Computed values

Li2 Na3 O4 V1 (#31) was studied in r2SCAN meta-GGA, where its largest spin moment on one atom equals 1.760 μB.
K3 O3 V1 (#198) was studied in r2SCAN meta-GGA, where its largest spin moment on one atom equals 0.000 μB.
Within r2SCAN meta-GGA, K2VCrF8 (P2/c) is found to have a largest spin moment on one atom of 2.880 μB.
Al1 Bi2 Fe1 O6 (#148) (under biaxial strain of +2% in the (0001) plane) was studied in DFT (PBEsol), where its largest spin moment on one atom equals 3.938 μB.